{"formula": "CIn4N3", "sg": "Pm-3m", "xc": "PBE+D3", "density of states within about 0.4 eV of the Fermi level [states/eV per atom]": 0.312}
{"formula": "CGe6Si", "sg": "P3m1", "case": "tin incorporated on the germanium sublattice (Sn_Ge) (site 5 of 6), site fraction 1/24", "xc": "DFT-PBE", "density of states within about 0.4 eV of the Fermi level [states/eV per atom]": 0.118}
{"formula": "NiSb3", "sg": "Im-3", "case": "Fe substituting for Ni, 25% Fe", "xc": "DFT-PBE", "density of states within about 0.4 eV of the Fermi level [states/eV per atom]": 0.417}
{"formula": "HfTaSi", "sg": "Pnma", "case": "neutral Ta-on-Hf antisite, 24-atom cell", "xc": "DFT-PBE", "density of states within about 0.4 eV of the Fermi level [states/eV per atom]": 0.448}
{"formula": "Ge2Pd3PtSi2", "sg": "Pm", "xc": "SCAN", "density of states within about 0.4 eV of the Fermi level [states/eV per atom]": 0.253}
{"formula": "CsO6Os2", "sg": "I41/amd", "xc": "DFT-PBE", "density of states within about 0.4 eV of the Fermi level [states/eV per atom]": 0.589}
{"formula": "CaNi2Si", "sg": "P63/mmc", "xc": "DFT-PBEsol", "density of states within about 0.4 eV of the Fermi level [states/eV per atom]": 0.545}
{"formula": "MnP-type nickel monosilicide", "case": "arsenic incorporated on the silicon sublattice (As_Si), dopant: As, 6.25%", "xc": "DFT-PBEsol", "density of states within about 0.4 eV of the Fermi level [states/eV per atom]": 0.290}
{"formula": "Ni2B (dinickel boride)", "sg": "I4/mcm", "case": "neutral antisite boron on the nickel sublattice (B_Ni), 24-atom supercell", "xc": "DFT-PBE", "density of states within about 0.4 eV of the Fermi level [states/eV per atom]": 0.526}
{"formula": "HfN5Ti4", "sg": "R-3m", "case": "neutral nitrogen vacancy (V_N) (site 2 of 3), 40-atom supercell", "xc": "DFT-PBEsol", "density of states within about 0.4 eV of the Fermi level [states/eV per atom]": 0.399}
{"formula": "CrS4V", "sg": "P-6m2", "case": "neutral sulfur vacancy (Vac_S) (next to 3 V), 24-atom supercell", "xc": "DFT (LDA)", "density of states within about 0.4 eV of the Fermi level [states/eV per atom]": 0.279, "largest spin moment on one atom [μB]": 0.003}
{"formula": "NbS2Te2W", "sg": "P-6m2", "case": "neutral interstitial tellurium (Te_i), 24-atom supercell", "xc": "optB88-vdW", "density of states within about 0.4 eV of the Fermi level [states/eV per atom]": 0.424}